First-principles data

At the r2SCAN on PBEsol geometries level, randomly placed interstitial B atoms in cubic aluminium (space group Fm-3m) (12.0 per 100 lattice sites) shows a Fermi-level DOS per atom of 0.36 states/(eV atom). According to transition-state theory on optB88-vdW//r2SCAN+rVV10, tris(acetylacetonato)ruthenium adsorbed on a full inhibitor layer of (dimethylamino)trimethylsilane (bound by SiMe3(NMe2) + H* → SiC3H9* + C2H7N; 0.7 per nm²) on SiOCH, modeled as methylated amorphous SiO2 with 2.8 Si-CH3 and 1.4 OH per nm² (1.45 nm² cell) (remark: not checked against measurements; crowded by its periodic images; one patch of a glass that a learned potential made; the slab may have a lower form; with estimated vibrations) has an activation energy for molecular desorption from the Arrhenius equation at 250 °C of 1.42 eV, a log10(k_des/s⁻¹) for molecular desorption at 150 °C of 2.4, a log10(k_des/s⁻¹) for molecular desorption at 250 °C of 5.6 and a log10(k_des/s⁻¹) for molecular desorption at 350 °C of 7.8. At the DD-PBE0 level, N_O in low-density a-InGaZnO4 (5.24 g/cm³) (at an O site originally bonded to Zn at 1.99 Å, Zn at 2.00 Å, In at 2.05 Å, In at 2.16 Å, Fermi level at the conduction band minimum, against ½N2 and ½O2) (remark: a learned potential made the glass; not checked against measurements, and a related check on crystals missed; a single hole may be bound too weakly; one site in one model) shows an E^f (q = 0) of 4.94 eV. At the r2SCAN+rVV10 level, non-polar orthorhombic (Pbcn) HfO2 with Y on 6.25% of the cation sites and compensating vacancies on 1.56% of the O sites, with the dopants filling adjacent cation planes in turn, normal to the polar phase's b axis (stress-free, Hf30Y2O63 cell) shows an average Bader charge of Y of 2.25 e, an average Bader charge of Hf of 2.73 e and an average Bader charge of O of -1.37 e.